Computed values

H-passivated Si(100)-2×1 surface made up of H–Si–Si–H dimers, band of the rock of CH3 bonded to C (mixed with the C-C stretch of CH2 bonded to C and Si; wag of CH2 bonded to C and Si; the highest in wavenumber of 3 such; one mode per cell) at the reacting site after the step Si-H* + Si(nPr)Cl3 → Si-Si(nPr)Cl2* + HCl, supercell cross-section 1.2 nm² / r²SCAN+rVV10 (remark: the product may have lower forms) / harmonic wavenumber 1077 cm-1